First-principles data

When BeCdGe2P4 (space group I-4) is calculated with DFT-PBEsol, the E_form is -0.15 eV atom⁻¹.
We ran TPSS on NbMoAgAl5 (space group Pmm2) and found that its near-Fermi-level density of states (DOS, window half-width ≈ 0.2 eV) is 0.338 states/eV per atom.
When Ru3Pt2Ni (space group P4/mmm) (+0.75% biaxial strain in the (100) plane) is calculated with WC, the calculated band-gap energy is 0.00 eV.
We ran PET-OMat-S (machine-learned potential) on W3TiN4 (space group P3m1) and found that its average volume per atom is 12.0 Å³ per atom.
We ran HSE06+BSE on LiFeF4 (space group Cmmm) (+1.6% uniaxial strain along [100]) and found that its binding energy E_bind of the lowest momentum-direct exciton is 1.893 eV, its energy of the first bright exciton is 2.732 eV and its BSE refractive index at 589 nm is 1.675.
When CaZr2Ir2 (space group I4/mmm) is calculated with rev-vdW-DF2, the average volume per atom is 22.5 Å³ per atom.
We ran DFT (r2SCAN) on Au2CuVTe4 (space group P-42m) and found that its calculated band-gap energy is 0.45 eV.
We ran DFT (r2SCAN) on Si7C (space group P-4m2) (remark: without LO-TO splitting) and found that its highest Γ-point phonon frequency is 591 cm⁻¹.
When Ba2CaWO6 (space group C2/m) (+2% strain along the [001] axis, no transverse cell relaxation) is calculated with PET-OMat-S (machine-learned potential), the total energy per atom referenced to zero strain is 3.449 meV atom⁻¹ and the uniaxial normal stress (compression negative) is 3.519 GPa.
We ran DFT-PBEsol on Cd6S2Se3Te (space group P3m1) (remark: without LO-TO splitting) and found that its highest Γ-point phonon frequency is 281 cm⁻¹.
We ran r2SCAN+rVV10 on RuPdO2 (space group R-3m) and found that its average volume per atom is 11.3 Å³ per atom.
When Al4P2AsSb (space group Amm2) (+0.75% (001) biaxial strain) is calculated with DFT-PBEsol, the calculated band-gap energy is 0.44 eV.
We ran DFT-PBEsol on L12 Ni3Si and found that its average volume per atom is 10.4 Å³ per atom.
We ran DFT (r2SCAN) on ordered Ba0.2Ca0.8Te (space group C2/m) (-1.5% (001) biaxial strain) and found that its total energy per atom referenced to zero strain is 3.882 meV atom⁻¹ and its mean biaxial stress (tension positive) is -1.218 GPa.
When HfVWSi6 (space group Fmm2) is calculated with r2SCAN+SOC, the E_form is -0.28 eV atom⁻¹.
We ran DFT (r2SCAN) on Be2Cd2Se3S (space group Cm) (on the lattice of Be2Zn2Se3S) and found that its min. optical phonon freq. at Γ (imag. as negative) is 26.53 cm⁻¹, its average high-frequency dielectric constant is 6.101 and its direction-averaged n(0) is 2.470.